Within DFT-PBEsol, HfSe2 [Pa-3] (remark: doubtful: it includes the strain energy of another functional's geometry) is found to have an energy relative to the 1T phase of 302.7 meV/atom. Within SevenNet-0 (machine-learned potential), ZrTe2 [Pa-3] (remark: doubtful: it includes the strain energy of another functional's geometry) is found to have an energy relative to the 1T phase of 210.7 meV/atom. Within DFT-PBE, HfS2 [Pa-3] (remark: doubtful: it includes the strain energy of another functional's geometry) is found to have an energy relative to the 1T phase of 262.0 meV/atom.